First-principles data

Ge1 Hf1 Rh2 in Cmcm | r²SCAN | 4d-projected electron count per Rh site in the occupied bands 8.3 | occupied Rh 4d band centre relative to EF -2.88 eV | 5d-projected electron count per Hf site in the occupied bands 2.8 | occupied Hf 5d band centre relative to EF -2.95 eV | 4s-projected electron count per Ge site in the occupied bands 1.4 | occupied Ge 4s band centre relative to EF -9.67 eV
C₁₂H₁₀BiI₃N₂ in P-1 | r2SCAN+rVV10 | atomic volume 14.9 Å3/atom
C17H16INO2 in P21 | HSE06 | calculated smallest valence-to-conduction band separation at the same k-point 3.93 eV | calculated Eg (with SOC) 3.75 eV | calculated spin-orbit-corrected direct band-gap energy 3.89 eV
P4 Pd1 Sr3 in Immm | r²SCAN | reflectivity (450 nm) 27 % | reflectivity (550 nm) 30 % | reflectivity (633 nm) 34 % | reflectivity (650 nm) 36 %